Computed values

MgSnO<sub>2</sub> (space group P4mm) | r²SCAN+rVV10 | theoretical smallest direct gap: 2.307 eV